Crystal & System & Method & C-C distance in the transition state (breaking bond) [Å] & Magnitude of the transition state's imaginary frequency (rigid slab) [cm-1] & Net Bader charge on the adsorbate in the transition state [e] & Zero-point correction to the forward barrier [eV] \\
\hline
cyclo[CCCHCHCHCH]_ad → CCHCHCHCHC_ad on the (10$\bar{1}$1) surface of Ru & - & rev-vdW-DF2 & 1.86 & 483 & -0.96 & -0.10 \\
CCCC* → 2 C2* on Mo(321) & - & rev-vdW-DF2 & 1.88 & 415 & -2.69 & -0.03 \\
the reaction hfac* → CHC(CF3)O* + CF3CO* on Ir(111) & hfac: hexafluoroacetylacetonate & rev-vdW-DF2 & 2.14 & 321 & -0.89 & -0.03 \\